crystal; space group; system; theory; remark; result
Ni5Al3 intermetallic; Cmmm, #65; Al-on-Ni antisite defect (Al_Ni), 4e Wyckoff site of Ni, a shorter than b; RPBE + dilute-defect thermodynamics; not checked against measurements; low-temperature effective formation energy at exact stoichiometry 1.22 eV
isolated slab with 3 metal-atom layers built from bulk ferroelectric Pca21 HfO2 in the (111) orientation; -; polar axis ∥ c, uncapped, with in-plane lattice relaxation, areas quoted as cut; one-shot HSE06 on r2SCAN+rVV10 orbitals and geometries; "not checked against measurements; the k-mesh can miss a band edge"; "E_vac − E_CBM(bulk) at the positive polar face 1.20 eV; bulk-referenced electron affinity (negative polarization face) 2.59 eV"
a-InGaZnO (In:Ga:Zn = 4:2:3); -; "In atom (bonded to 5 O; 2.97 Å from the defect) at an O vacancy holding two H (charge +2; as one H on metal and a hydroxyl; the missing O was bonded to 3 In; nearest metals In at 2.0 Å, In at 2.2 Å, In at 2.2 Å, Ga at 3.0 Å and Zn at 3.1 Å)"; r2SCAN; "such values missed their lab check, which had only other elements; a learned potential made the glass"; "C_Q (e²qQ/h) of ¹¹⁵In 203 MHz; quadrupolar asymmetry 0.64"
H solute at the fcc Cu Σ3 (112)[1-10] STGB; -; interstitial solute, areal density 3.19 nm⁻²; LAK + Landauer transport; "the same calculation in r2SCAN missed its lab check on pure metals' clean boundaries; may not be converged"; "added area-specific resistance vs. the undoped boundary 0.088 fΩ m²; AR 0.197 fΩ m²; average electron reflection coefficient 18.2 %; G/A (Landauer) 0.9207 ×10¹⁵ S/m²"
Si(100)-(2×1) with 0.5 ML OH and 0.5 ML H (one of each on every dimer, OH all on one side of the row); -; "band of the bend of OH bonded to Si (mixed with the motion of the slab's own bonds; 2 modes per cell) at the reacting site before the step O-H* + Hf(NEtMe)4 → O-Hf(NEtMe)3* + HNEtMe, simulation cell of 1.2 nm²"; rev-vdW-DF2; -; intensity-weighted centroid of the harmonic frequencies 889 1/cm
pristine Rh(111); -; Se atom (bonded to 2 H, and to Rh of the surface) of intact adsorbed H2Se, coverage = 1.01/nm2; r2SCAN ΔSCF on r2SCAN+rVV10 geometries; "not checked against measurements; at best metastable, as a reacted form is lower"; "selenium 3d5/2 core-electron binding energy shift (ΔCEBE) from Se bonded to 2 H in gaseous H2Se, after addition of the work function of the surface without adsorbate -1.20 eV; initial-state contribution to ΔCEBE(Se 3d5/2) w.r.t. Se bonded to 2 H in an isolated H2Se molecule, with the work function φ of the adsorbate-free slab added 2.21 eV; Se 3d5/2 binding-energy shift due to final-state effects, relative to selenium bonded to 2 hydrogen atoms in gaseous H2Se, after adding the work function of the surface without adsorbates -3.41 eV"
zinc-blende InP; F-43m; vacancy on P's site, charge +1, no free-carrier scattering, 1e20 defects/cm³; r2SCAN + T-matrix and Boltzmann transport; "this method missed its lab check on dopants that give free carriers; the defect's scattering is probably a little low; a lower structure may have been missed; this charge state may not be the stable one"; "average phonon-defect scattering rate at 0.5 THz 0.47 ns⁻¹; average phonon-defect scattering rate at 1 THz 140 ns⁻¹; average phonon-defect scattering rate at 1.5 THz 44 ns⁻¹; average phonon-defect scattering rate at 2 THz 56 ns⁻¹; average phonon-defect scattering rate at 3 THz 83 ns⁻¹"
gas-phase reaction Sr(NMe2)2 → Sr(NMe2) + NMe2; -; -; a collision-limit estimate on r2SCAN-D4//PBE0-D3(BJ); not checked against measurements; "log10 of an upper bound on the high-pressure rate constant in s⁻¹ at 200 °C -6.3; log10 of an upper bound on the high-pressure rate constant in s⁻¹ at 300 °C -1.9; log10 of an upper bound on the high-pressure rate constant in s⁻¹ at 400 °C 1.2"